First-principles data

| Formula | Case | Theory | Remark | Energy change on dissociation at 0 K [eV] |
|---|---|---|---|---|
| gas-phase reaction SnF(NH₂)⁻ → SnF⁻ + NH₂ | - | ωB97M-V//ωB97X-D3(BJ) | not checked against measurements | 2.82 |
| gas-phase dissociation SiH3(nBu)⁺ → SiH2(nBu)⁺ + H | - | ωB97M-V//ωB97X-D3(BJ) | not checked against measurements | 0.98 |
| reaction Mo(N₂)⁺(g) → Mo⁺(g) + N₂(g) | - | ωB97M-V//ωB97X-D3(BJ) | not checked against measurements | 0.62 |
| gas-phase dissociation PH(NMe2)⁺ → PH⁺ + NMe2 | - | ωB97M-V//ωB97X-D3(BJ) | not checked against measurements | 6.32 |
| gas-phase dissociation LaCl2(NHMe)⁺ → LaCl2⁺ + NHMe | - | ωB97M-V//ωB97X-D3(BJ) | not checked against measurements | 1.86 |
| gas-phase dissociation SiH3(nPr)⁺ → SiH3 + nPr⁺ (rearranged) | - | ωB97M-V//ωB97X-D3(BJ) | not checked against measurements | 1.10 |
| gas-phase dissociation HfCl2(NEt2)⁻ → HfCl2⁻ + NEt2 | - | ωB97M-V//ωB97X-D3(BJ) | not checked against measurements | 3.51 |
| gas-phase dissociation SbH2(NEtMe)⁻ → SbH2⁻ + NEtMe | - | ωB97M-V//ωB97X-D3(BJ) | not checked against measurements; the ion is at best metastable | 0.41 |
| the gas-phase dissociation MoCl5(AsH3)⁺ (in loosely held pieces) → MoCl4(AsH3) + Cl⁺ | - | ωB97M-V//ωB97X-D3(BJ) | not checked against measurements | 6.67 |
| gas-phase dissociation ZrF4(py)⁺ (in loosely held pieces) → ZrF3(py) + F⁺ | py: pyridine | ωB97M-V//ωB97X-D3(BJ) | not checked against measurements | 14.11 |
| formation of the NH₂⁻ fragment ion from gas-phase ZrCl(NH₂)⁻ by neutral loss of ZrCl | - | ωB97M-V//ωB97X-D3(BJ) | not checked against measurements; a ground state's spin is unsure | 4.82 |
| gas-phase dissociation Zr(NH2)2(NMe2)⁺ → Zr(NH2)(NMe2) + NH2⁺ | - | ωB97M-V//ωB97X-D3(BJ) | not checked against measurements; a ground state's spin is unsure; spin-contaminated | 10.09 |
| gas-phase dissociation CHF2CN⁻ (much stretched) → CHF2⁻ + CN | parent molecule: difluoroacetonitrile | ωB97M-V//ωB97X-D3(BJ) | not checked against measurements; the ion is at best metastable; a dipole-bound anion wouldn't show in this basis | 4.13 |
| gas-phase dissociation AlF3(py)⁺ → AlF3⁺ + pyridine | py: pyridine | ωB97M-V//ωB97X-D3(BJ) | not checked against measurements | 5.43 |
| breakup of the free negative ion CFBr₂I⁻ into CBr₂I⁻ and F fragments | - | ωB97M-V//ωB97X-D3(BJ) | not checked against measurements | 3.78 |
| the gas-phase dissociation AlH2Ph⁻ → AlH2 + Ph⁻ | - | ωB97M-V//ωB97X-D3(BJ) | not checked against measurements | 3.26 |
| dissociation of WF(NH₂)⁻ into W(NH₂) and F⁻ in the gas phase | - | ωB97M-V//ωB97X-D3(BJ) | not checked against measurements; a ground state's spin is unsure | 3.59 |
| gas-phase dissociation YCl2(OiPr)⁺ → YCl2⁺ + OiPr | - | ωB97M-V//ωB97X-D3(BJ) | not checked against measurements | 2.29 |
| gas-phase dissociation SnMe(NMe2)3⁻ → Sn(NMe2)3⁻ + CH3 | - | ωB97M-V//ωB97X-D3(BJ) | not checked against measurements | 0.46 |
| gas-phase fragmentation of GeFCl⁺ to F⁺ and neutral GeCl | - | ωB97M-V//ωB97X-D3(BJ) | not checked against measurements | 12.14 |
| dissociation of NbF₄Cl⁻ into NbF₄ and Cl⁻ in the gas phase | - | ωB97M-V//ωB97X-D3(BJ) | not checked against measurements | 2.41 |
| S⁺ + I dissociation channel of isolated SI⁺ | - | ωB97M-V//ωB97X-D3(BJ) | not checked against measurements | 3.48 |
| gas-phase dissociation AsCl2(OEt)⁻ → AsCl(OEt)⁻ + Cl | - | ωB97M-V//ωB97X-D3(BJ) | not checked against measurements | 3.39 |
| NS⁺ → S⁺ + N (gas phase) | - | ωB97M-V//ωB97X-D3(BJ) | not checked against measurements | 6.39 |
| unimolecular gas-phase decomposition of the rearranged MnO₃Cl monocation to MnO₂Cl + O⁺ | - | ωB97M-V//ωB97X-D3(BJ) | not checked against measurements; unsure, as CCSD(T) disagrees; the double hybrid and the other functionals disagree; spin-contaminated; a ground state's spin is unsure | 5.81 |
| gas-phase dissociation GaCl2(NEtMe)⁺ → GaCl2⁺ + NEtMe | - | ωB97M-V//ωB97X-D3(BJ) | not checked against measurements | 2.98 |
| gas-phase fragmentation TeO₂F₂⁺ → TeO₂F⁺ + F with rearrangement of the fragment ion | - | ωB97M-V//ωB97X-D3(BJ) | not checked against measurements; unsure, as CCSD(T) disagrees | 1.13 |
| gas-phase dissociation PCl2(OSiMe3)⁺ → PCl2⁺ + OSiMe3 | - | ωB97M-V//ωB97X-D3(BJ) | not checked against measurements | 4.08 |
| the gas-phase dissociation GeMe(OMe)3⁻ → Ge(OMe)3 + CH3⁻ | - | ωB97M-V//ωB97X-D3(BJ) | not checked against measurements; the ion is at best metastable | 3.00 |
| the gas-phase dissociation AlH3(AsH3)⁺ → AlH3 + AsH3⁺ | - | ωB97M-V//ωB97X-D3(BJ) | not checked against measurements | 0.99 |
| formation of CoO⁺ by gas-phase elimination of atomic H from the rearranged molecular ion Co(O)H⁺ | - | ωB97M-V//ωB97X-D3(BJ) | not checked against measurements; unsure, as CCSD(T) disagrees | 4.74 |
| the gas-phase dissociation ZnCl(NSi2H6)⁻ → Zn(NSi2H6)⁻ + Cl | - | ωB97M-V//ωB97X-D3(BJ) | not checked against measurements | 3.45 |